HSE06 predicts that orthorhombic GaTi2VO8 (Cmcm) has a calculated bandgap of 2.94 eV.